Computed values

When Si dangling bond (Ge, O, Si back bonds) near the interface in HfO₂/SiO₂/Si₀.₅Ge₀.₅(001) strained to match Si (0.7 Å into the Si0.5Ge0.5 from interface 1, the upper (001) face of Si0.5Ge0.5 against SiO2, total charge 0, reaction: Si• + HF → Si-F + H) is calculated with r2SCAN (remark: one path at one site in one model; not checked against measurements), the reaction energy from separated reactants to separated products is -0.14 eV.

When a Si dangling bond (backed by three Si, a centre of the Pb family) near the interface of SiO₂ on (001)-oriented Si (structure model 2) (1.2 Å into the Si from interface 2, total charge 0, reaction: Si• + H2 → Si-H + H) is calculated with r2SCAN (remark: one path at one site in one model; the same calculation in HSE06 missed its lab check), the reaction energy from separated reactants to separated products is 1.26 eV.

When a dangling bond on a Si atom back-bonded to two Si atoms and one O atom near the HfO₂/SiO₂/Si(001) interface (model 2) (0.5 Å into the Si from interface 1, the upper (001) face of Si against SiO2, total charge 0, reaction: Si• + HF → Si-F + H) is calculated with HSE06 (remark: one path at one site in one model; an end point may not be fully relaxed; not checked against measurements), the reaction energy from separated reactants to separated products is -0.28 eV.

We ran RPBE on Si dangling bond back-bonded to two Si and one O near the Al₂O₃/Si(001) interface (0.6 Å into the Si from interface 2, the lower (001) face of Si against Al2O3, total charge 0, reaction: Si• + HF → Si-F + H) (remark: one path at one site in one model; an end point may not be fully relaxed; not checked against measurements) and found that its reaction energy from separated reactants to separated products is 0.22 eV.